Simulation summary

CsF7SnZr [No. 2], element: F, temperature: 800, vacancies: 0 by PET-MAD corrected by r2SCAN, by classical dynamics → log10 of F's tracer diffusion coefficient (or its upper limit) at 800 K in the perfect crystal, in dynamics under a potential corrected by DFT -5.20 cm²/s, log ionic conductivity of F (or its upper limit) at 800 K in the perfect crystal -0.24 log₁₀ of S/cm
F14Pb5Zn2 [No. 64], element: F, temperature: 800, vacancies: 0 by PET-MAD corrected by r2SCAN, by classical dynamics → log10 of F's tracer diffusion coefficient (or its upper limit) at 800 K in the perfect crystal, in dynamics under a potential corrected by DFT -6.18 cm²/s, log ionic conductivity of F (or its upper limit) at 800 K in the perfect crystal -0.98 log₁₀ of S/cm, activation energy of F's diffusion in the perfect crystal, in dynamics under a potential corrected by DFT 0.71 eV